Formula, Symmetry, Case, Method, Remark, Result
tetragonal PtRu, No. 123, -1.6% biaxial strain in the (001) plane, r²SCAN, -, "density of states within about 0.2 eV of the Fermi level 1.297 states/eV per atom; mean Fermi velocity 5.002 10⁵ m/s; mean in-plane stress, positive in tension -7.599 GPa"
trigonal Al3NAsSb, No. 156, -, PBEsol, doubtful: the cell is unstable against strain in DFT, bulk modulus 67 GPa